DFT results

| compound | case | theory | remark | result |
|---|---|---|---|---|
| diamond cubic silicon | substitutional In impurity paired with a substitutional B impurity (In_Si–B_Si), most stable geometry for each charge state | HSE06 | - | lowest principal value of the force dipole tensor at defect charge q = -1, Fermi level at the top of the valence band (positive when it dilates the crystal) -5.9 eV; intermediate principal value of the force dipole tensor (elastic dipole, positive for dilation of the crystal) in the -1 charge state, EF at the valence band top -1.4 eV; largest eigenvalue of the defect force-dipole tensor at charge -1, with the Fermi level at the valence band edge (positive when the defect expands the lattice) -1.4 eV |
| gallium dangling bond back-bonded to three nitrogen atoms near the interface of SiO2 with the (1-100) surface of GaN | GaN side of interface 1, d = 0.6 Å | HSE06 | one site in one model; shallow levels aren't counted | most stable defect charge state with the Fermi energy at the valence-band maximum of GaN 1 e; q(EF = E_CBM), GaN 0.00 e |